Calculated properties

an independent-particle absorption spectrum (r2SCAN+rVV10, shifted to HSE06's gap) predicts that AgBr₆IrK₂ (space group No. 164) has a computed absorption onset offset E_onset − Eg of 0.44 eV, a birefringence at 589 nm of 0.020 and an index of refraction n for 589 nm light of 1.99. r2SCANh predicts that O₂₄Ti₇Zr₅ (space group No. 7) has a volume per atom of 11 Å^3/atom. hybrid DFT (HSE06) predicts that BaCaMgP₂ (space group No. 156) has a net spin moment of 0.0 Bohr magnetons per atom. Boltzmann equation in r2SCAN, with Al's mass set to 3 gives AlN₂Sc₃ (space group No. 194) (temperature: 300, mass of: Al, mass: 3.0) a mean relative phonon linewidth at 300 K (BTE, r2SCAN, one element's mass changed) of 2.40 %, a share of κ_lat due to interband phonon tunnelling at 300 K (r2SCAN, Boltzmann equation, mass substitution on one element) of 1.00 %, a four-phonon contribution to the total scattering rate of heat-carrying phonons at 300 K with one element's mass modified (BTE, r2SCAN) of 5.0 % and a phonon mean free path at 50% cumulative lattice thermal conductivity at 300 K (BTE, r2SCAN, one element's mass changed) of 67.5 nm. DFT (r2SCAN) predicts that CHf₂Pb (space group No. 194) has a plasma energy ħω_p (r2SCAN) of 5.38 eV, a r2SCAN resistivity of a square wire of width 8 nm at 300 K of 20.9 μΩ cm, a r2SCAN electron-phonon resistivity at 77 K in the Ziman approximation of 2.92 μΩ cm, a r2SCAN Drude scattering time τ at 300 K of 10.3 fs, a temperature coefficient of the phonon-limited resistivity at 300 K of 0.373 % per K and a resistivity anisotropy ρ_max/ρ_min (r2SCAN) of 4.20. DFT (r2SCAN) gives N₂SiTi₃ (space group No. 194) a transport spin polarisation Pt (negative for minority spin) of 0.00 %, a lowest Drude plasma frequency in any crystal direction of 2.99 eV, a maximum plasma frequency over all directions of 3.23 eV, a ρλ product of 17.4 10⁻¹⁶ Ω m², a resistivity times electron mean free path along the axis where the product is smallest of 15.9 10⁻¹⁶ Ω m² and a ρλ figure of merit along the least favorable axis of 21.3 10⁻¹⁶ Ω m². r2SCAN+rVV10 predicts that Ta4Nb4Ru (space group R3) has a heat of formation of -0.1 eV atom⁻¹. r2SCAN+rVV10 gives Hg₂INaO₂ (space group No. 180) a density of 7.63 g/cc, a decomposition energy ΔEd (compound minus competing phases) of -28 meV atom⁻¹ and an E_coh per atom of 2.45 eV atom⁻¹.